Computed values

fragmentation of gaseous H$_2$S⁺ to SH⁺ and a neutral H atom by ωB97M-V//ωB97X-D3(BJ) (remark: not checked against measurements) → dissociation energy D_0 3.86 eV
*CH$_3$C(CH$_2$)OH → *CH$_3$C(CH)OH + *H over Ni(111) by harmonic transition-state theory on optB88-vdW//rev-vdW-DF2 (remark: the same calculation in rev-vdW-DF2 missed its lab check on barriers) → log10 of the forward rate coefficient in s⁻¹ at 200 °C 7.8, log10 of the forward rate coefficient in s⁻¹ at 300 °C 8.7, log10 of the forward rate coefficient in s⁻¹ at 400 °C 9.3, log10 of the backward rate constant in site⁻¹ s⁻¹ at 300 °C and unit coverages 6.6, log10 of the reaction probability per gas-surface collision at 300 °C -0.1
the gas-phase silylation NiCl2 + Si2H6 → Ni(SiH3)Cl + SiH3Cl by transition-state theory with Eckart tunneling on PBE0-D3(BJ)//ωB97X-D3(BJ) (ωB97X-V for some structures) (remark: not checked against measurements) → common logarithm of the high-pressure limiting rate coefficient in cm³ molecule⁻¹ s⁻¹ at 100 °C -19.0, common logarithm of the high-pressure limiting rate coefficient in cm³ molecule⁻¹ s⁻¹ at 200 °C -17.8, common logarithm of the high-pressure limiting rate coefficient in cm³ molecule⁻¹ s⁻¹ at 300 °C -17.0, common logarithm of the high-pressure limiting rate coefficient in cm³ molecule⁻¹ s⁻¹ at 400 °C -16.4
WC in P-6m2, free-standing [2-1-10] NW (diameter 1.09 nm), modeled as a periodic W$_{13}$C$_{13}$ cell of 26 atoms by RPBE on rescaled r2SCAN geometries (remark: not checked against measurements) → formation energy per atom relative to the parent bulk crystal at 0 K 0.878 eV per atom, (E − E$_{bulk}$)/A at 0 K (A the nominal surface area) 3.62 J/m2